DFT results

amorphous InGaZnO4 (cooled at 270 K/ps), O atom (neighbours Ga at 1.82 Å (which has 4 O), In at 2.12 Å (4 O), In at 2.18 Å (6 O), In at 2.47 Å (5 O); 3.09 Å from the defect) at an O vacancy holding one H (charge 0; as H on metal; the missing O was bonded to 2 In, 1 Ga and 1 Zn; nearest metals In at 2.1 Å, Zn at 2.2 Å, In at 2.3 Å, Ga at 3.2 Å and Ga at 3.4 Å) by DFT-r2SCAN (remark: not checked against measurements; a learned potential made the glass; it may ionize in a larger cell; this form is never the stable one in HSE06) → isotropic ¹⁷O hyperfine coupling -83.0 MHz, principal ¹⁷O hyperfine value (smallest in size) -74.0 MHz, principal ¹⁷O hyperfine value (middle in size) -74.0 MHz, principal ¹⁷O hyperfine value (largest in size) -100 MHz